With DFT (r2SCAN), we obtain for tetragonal (P42/nmc) Hf0.5Zr0.5O2 with Ge on 6.25% of the cation sites (clamped to the polar phase's (111) plane at -3% biaxial strain, in its own lowest orientation, one quasi-random Hf15Zr15Ge2O64 cell) (remark: the same calculation in r2SCAN+rVV10 missed its lab check; the tetragonal cell is distorted, and is tetragonal only on average) an energy relative to the antipolar Pbca film of -40.5 meV per formula unit.